{"compound": "electron-induced dipolar dissociation (DD) of an isolated SH molecule into S⁺ and H⁻", "method": "r²SCAN-D4//ωB97X-D3(BJ)", "remark": "not checked against measurements", "thermochemical threshold energy at 0 K [eV]": 13.37}
{"compound": "gas-phase dissociative ionization e⁻ + GeMe2(NMe2) → GeMe2 + NMe2⁺ + 2 e⁻", "method": "PBE0-D3(BJ)//ωB97X-D3(BJ)", "remark": "not checked against measurements; a structure keeps a stray imaginary mode; a ground state's spin is unsure; the ion is taken intact, though it has a lower isomer", "thermochemical threshold energy at 0 K [eV]": 10.72}
{"compound": "gas-phase dissociative ionization e⁻ + TeHEt → TeH + C2H5⁺ + 2 e⁻", "method": "ωB97M-V//ωB97X-D3(BJ)", "remark": "not checked against measurements", "thermochemical threshold energy at 0 K [eV]": 10.09}
{"compound": "the gas-phase dissociative electron attachment e⁻ + LaO(OH) → LaO⁻ + OH", "method": "ωB97M-V//ωB97X-D3(BJ)", "remark": "not checked against measurements", "thermochemical threshold energy at 0 K [eV]": 3.82}